Computed values

Task: estimate the r2SCAN result for Te substituting for Cu at the Σ5 (210)[001] symmetric tilt grain boundary in fcc Cu (one Te atom per 0.14 nm² of boundary, pulled along its normal at 0 K with the lateral lattice held, 30-site bicrystal 3.6 Å across at its narrowest with boundaries 12 Å apart, strain counted from the clean bicrystal's length) (remark: a rearranged structure's, as it gave way in part first, so it may depend much on the loading steps).
Answer: distance between the Cu-Te neighbours that the load stretches most (at the highest stress) 5.72 Å, radius of the largest void, to the nearest nucleus (at the highest stress) 2.4 Å and largest lateral slip between neighbouring atoms (at the highest stress) 2.9 Å